crystal	symmetry	system	theory	remark	result
Al3PO7	R3m, rhombohedral	neutral vacancy on the O sublattice (4-fold site), 33-atom host supercell, chemical potentials taken from the elemental phases	vdW-DF-C09	-	formation energy 5.46 eV
Rb2Cu2TiTe4	C222	Cd substituting for Cu (site 2 of 2), 1 in 8	GGA-PBEsol	doubtful: the moment doesn't fit the electron count, so bands are partly filled on this k-mesh	net spin moment of the cell 0.568 μB; largest spin moment on one atom 0.193 μB